r2SCAN+rVV10 run on Y2TiSnO6 [Ima2] finished: enthalpy of formation = -3.2 eV per atom